DFT results

According to TASK on r²SCAN geometries, MgZnO2 (Pmc21) with Mo on 12.5% of the Zn sites (2.6×10²¹ cm⁻³) (ordered alloy, periodic array of neutral dopants, at the undoped r2SCAN lattice, site symmetry m, no spin-orbit coupling) (remark: not checked against measurements; the host is distorted throughout the cell; another form is close in energy, and other methods may prefer it) has a theoretical doped-supercell band gap (filled to empty bands, sampled k-points) of 1.526 eV. At the HSE06 on r²SCAN geometries level, Mo_Zn-doped MgZnO$_{2}$ (Pmc21) at 6.25% site fraction, 1.3×10²¹ Mo/cm³ (ordered alloy, periodic array of neutral dopants, at the undoped r2SCAN lattice, site symmetry 1, no spin-orbit coupling) (remark: not checked against measurements; another form is close in energy, and other methods may prefer it) shows a theoretical doped-supercell band gap (filled to empty bands, sampled k-points) of 0.532 eV. According to LAK on r²SCAN geometries, carbon-doped GaAlAs$_{2}$ (P-4m2) containing 3.4×10²⁰ cm⁻³ of substitutional C_Al (3.12% of that sublattice) (ordered alloy, periodic array of neutral dopants, at the undoped r2SCAN lattice, no spin-orbit coupling) (remark: not checked against measurements; a negative gap means that bands overlap) has a theoretical doped-supercell band gap (filled to empty bands, sampled k-points) of -0.149 eV. At the r²SCAN level, molybdenum-doped GeO$_{2}$ in the rutile (P42/mnm) structure (Mo on 4.17% of Ge sites, 1.5×10²¹ Mo atoms per cm³) (periodic array of neutral dopants, at the undoped r2SCAN lattice, no spin-orbit coupling) (remark: not checked against measurements; other states lie between the host-like edges) shows a theoretical doped-supercell band gap (filled to empty bands, sampled k-points) of 0.619 eV.